Computed values

RPA@r²SCAN gives Br2HIn (No. 140) a ΔHf of -0.55 eV atom⁻¹.
GGA-PBEsol gives BaCuZn2 (No. 166) a reflectance (589 nm) of 72.02 %, a refractive index at 589 nm of 1.149, a 589 nm extinction coefficient of 3.436, a refractive index at 193 nm of 0.736 and a 193 nm extinction coefficient of 1.443.
DFT-LDA gives ordered Ta2.5Nb2.5Mn (No. 25) (ordering with Pmm2 symmetry, 52% of pairs unlike) (remark: doubtful: it includes the strain energy of another functional's geometry) an energy relative to the ordered Pmmm structure of 5.949 meV per atom.
HSE gives Rb2CaSn2Se4 (C2/m) an electron effective mass m* of 0.32 m₀.
GGA-PBEsol gives Ir6TaTi (No. 187) a V/N of 14.4 A^3/atom.
GGA-PBEsol gives Ag2BeGeTe4 (No. 40) a ΔHf of -0.07 eV atom⁻¹.
r²SCAN predicts that Mn3Se4 (No. 227) (keeping the Ni3Se4 lattice) has a density of electronic states g(E) within roughly 0.4 eV on either side of the Fermi level of 0.641 states/eV per atom, a degree of spin polarisation around EF of 4.06 %, a C11 of 23.42 GPa, a C12 of 63.92 GPa, a C44 of 10.80 GPa and a max. atomic spin moment ms of 3.828 μB.
PET-MAD-S 1.6 (machine-learned potential) gives In2La2MgZn (No. 71) a ΔHf of -0.46 eV atom⁻¹.
GGA-PBEsol gives Co3NiPt (No. 160) (+1.5% [010] uniaxial strain) a calculated electronic band gap of 0.00 eV.
PET-OMAD-S (machine-learned potential) predicts that CoPd2IrGe8 (C2) (at 3 GPa) has a V/N of 15.7 A^3/atom.
PET-MAD-S 1.6 (machine-learned potential) gives HgPb3S2Se2 (No. 160) a C11 of 26.88 GPa, a C12 of 92.50 GPa, a C13 of 40.23 GPa, a C33 of 75.74 GPa and a C44 of -42.71 GPa.
SCAN gives Ge2MoSi4W2 (No. 42) a V/N of 13.8 A^3/atom.
HSE gives WOs3 (Pmmn) a density of electronic states g(E) within roughly 0.2 eV on either side of the Fermi level of 0.630 states/eV per atom.
SevenNet-l3i5 (machine-learned potential) predicts that PdInSb4 (P4/mmm) (remark: doubtful: it relaxed to a cell whose proportions differ from the given one's by over 8%) has a ΔHf of -0.06 eV atom⁻¹.
r²SCAN gives BMoO4 (No. 82) (keeping the CrBO4 lattice) an average nearest-neighbor distance ⟨dNN⟩ of 1.523 Å and a ⟨d⟩ from the Mo site to its 4 NNs of 1.826 Å.
DFT-LDA predicts that CrTi2Te4 (C2/m) (spins parallel) has a V/N of 21.9 A^3/atom.